Simulation summary

DFT (r2SCAN) predicts that amorphous InTaO_x with In/Ta = 5/1 (atomic ratio) (remark: a learned potential made the glass; not checked against measurements) has a share of linked metal-oxygen polyhedra that share a corner of 68 %, a share of linked metal-oxygen polyhedra that share an edge of 30 % and a share of linked metal-oxygen polyhedra that share a face of 1 %.